Computed values

β-Ga2O3 (space group C2/m) doped with 3.2×10²¹ cm⁻³ La (8.33% substitution on the Ga sublattice), uncharged dopants in a regular array, each next to 6 oxygen atoms, r2SCAN lattice as before doping, SOC ignored; TASK on r2SCAN geometries (remark: not checked against measurements; the host is distorted throughout the cell); number of itinerant carriers in the host bands per dopant: 0.00
amorphous Ga-Zn mixed oxide with a molar Ga-to-Zn ratio of 1:2, Zn atom (bonded to 4 O; 2.45 Å from the defect) at an O vacancy holding one H (charge +1; as H on metal; the missing O was bonded to 1 Ga and 3 Zn; nearest metals Ga at 1.8 Å, Zn at 2.3 Å, Zn at 2.4 Å, Zn at 2.5 Å and Zn at 3.6 Å); LAK on r2SCAN geometries (remark: such values missed their lab check; a learned potential made the glass); ⁶⁷Zn NMR quadrupolar coupling parameter C_Q: 30.0 MHz
boron nitride (BN) in F-43m, Be substitutional on B next to an O substitutional on N, charge 0, atom: N with 3 B at 1.52 to 1.54 Å and 1 Be at 1.63 Å, 1.6 Å from the defect; r²SCAN; net Bader charge on N in the ground state: -2.25 e; N Bader charge variation ΔQ with respect to the perfect lattice: -0.06 e
α-cristobalite SiO2(101) surface with 4.9 single silanol groups/nm², reaction Ge-O-H* + Sn(NMe2)4 → Ge-O-Sn(NMe2)3* + HNMe2 (next cycle's ligand exchange; following O-H* + GeCl4 → O-GeCl3* + HCl and then O-GeCl3* + H2O → O-GeCl2(OH)* + HCl and then O-GeCl2(OH)* + H2O → O-GeCl(OH)2* + HCl and then O-GeCl(OH)2* + H2O → O-Ge(OH)3* + HCl; the grafted Ge is bonded to one O of the surface), 1.63 nm² supercell; r2SCAN+rVV10; Hirshfeld partial charge of the reacting H at the TS: 0.07 e; Hirshfeld partial charge of the reacting Sn at the TS: 0.68 e; Hirshfeld partial charge of the reacting N at the TS: -0.13 e; E_HOMO − E_vac of the slab after the reaction step with any gaseous product removed: -5.32 eV; lowest unoccupied orbital energy of the slab on the vacuum scale after the step, once any gaseous product has left: -1.80 eV
P diffusion along the bcc Mo Σ5[001](210) STGB; GGA-PBEsol (remark: the same calculation in r2SCAN missed its lab check; may depend on the cell's width); E_seg relative to the most stable bulk Mo site (negative = bound): -2.29 eV
freestanding (111)-oriented ZrO2 thin film 6 cation layers thick, cut from the ferroelectric orthorhombic Pca2_1 phase, polar direction c, 1×2 lateral cell, positive face capped with 2 OH⁻ and negative face with 2 H⁺, 2 La atoms on the Zr sublattice and 1 vacant O site per 92 Å² cell, dopants confined to the outermost cation layer of the negative-polarity face; LDA on r2SCAN+rVV10 geometries (remark: not checked against measurements; includes a lasting rearrangement of the host; sensitive to the arrangement of H); doping-induced change in the vacuum level difference (positive polar surface minus negative polar surface): 0.55 eV
single layer PbSnSe2 of SnS type (upper: Sn and Se, lower: Pb and Se), polar distortion along zigzag, clamped to the polar-phase lattice constants; r2SCAN+rVV10 (remark: not checked against measurements); E − E_polar: 13.48 meV per 4-atom cell
m-zirconium oxide, Si substitutional on Zr next to a Zr monovacancy, charge -4, C1 symmetry, local vibrational mode: the 3rd highest of 3, mainly a stretch of O-Si; r²SCAN (remark: its lab check passed, but had no case like this); ²⁸Si→³⁰Si isotope shift of the harmonic frequency for the defect's Si atom: -6.5 cm^-1; harmonic isotopic shift on replacing ¹⁶O with ¹⁸O at a site 1.65 Å from the defect's Si: -29.9 cm^-1